We ran r²SCAN on KMoO3(OH) (P43) and found that its calculated Eg^dir is 4.46 eV.
We ran r2SCANh on intermetallic Ti3Cu4Sn4 (I-42m) and found that its calculated Eg^dir is 0.64 eV, its mass per unit volume is 6.85 g cm⁻³ and its energy above the convex hull of competing phases is 45 meV atom⁻¹.
When indium gallium oxide (In7GaO12) (R-3) is calculated with HSE06, the calculated Eg^dir is 2.80 eV and the calculated Eg^SOC is 2.80 eV.
We ran HSE06 on Zn2Sn2As3N (C2) and found that its calculated Eg^dir is 0.28 eV and its calculated Eg^SOC is 0.25 eV.
When B4AsP3 (I-42m) is calculated with r²SCAN, the calculated Eg^dir is 1.53 eV.
We ran HSE06 on Li18(AsO5)(AsO4)5 (P1) and found that its calculated Eg^dir is 5.36 eV and its calculated Eg^SOC is 5.31 eV.
When ThSi2N2 (P-3m1) is calculated with HSE06, the calculated Eg^dir is 0.23 eV and the calculated Eg^SOC is 0.19 eV.
When Ag2MgSiS4 (I-4) is calculated with HSE06, the calculated Eg^dir is 3.19 eV.
We ran HSE06 on rubidium chromium oxide (Rb3Cr7O12) (C2/m) and found that its calculated Eg^dir is 4.14 eV.
When LiCuP2O6 (C2/c) is calculated with HSE06, the calculated Eg^dir is 3.93 eV.
When scandium tin oxide (Sc2Sn5O13) (P-1) is calculated with HSE06, the calculated Eg^dir is 3.70 eV, the mass per unit volume is 6.14 g cm⁻³ and the energy above the convex hull of competing phases is 26 meV atom⁻¹.
When beryllium telluride (BeTe) (P42/mnm) is calculated with HSE06, the calculated Eg^dir is 2.90 eV and the calculated Eg^SOC is 2.32 eV. When BeTe (F-43m) is measured, the smallest direct gap is 4.1 eV (298 K). When BeTe (zinc blende, F-43m) is measured, the band gap is 2.8 eV (300 K, indirect, optical reflection).